We ran r²SCAN on Zn2Ti3O8 in P63mc and found that its electronic permittivity by r2SCAN is 5.25.

When Cd5InSb2As3 in Cc is calculated with r²SCAN, the electronic permittivity by r2SCAN is 19.99.

When Si6B7P7H36 in P2 is calculated with r²SCAN, the electronic permittivity by r2SCAN is 1.96.

Experiment gives Y2O3 (Ia-3) an electronic permittivity of 3.64. When Y2O3 in R3 is calculated with r²SCAN, the electronic permittivity by r2SCAN is 3.40.

We ran r²SCAN on scheelite-type YAsO4 and found that its electronic permittivity by r2SCAN is 3.69.

When SrY2O4 in P-6 is calculated with r²SCAN, the electronic permittivity by r2SCAN is 3.88.

When MgGeO3 in C2/m is calculated with r²SCAN, the electronic permittivity by r2SCAN is 3.18.

When LuYMgSnO6 in P21 is calculated with r²SCAN, the electronic permittivity by r2SCAN is 3.92.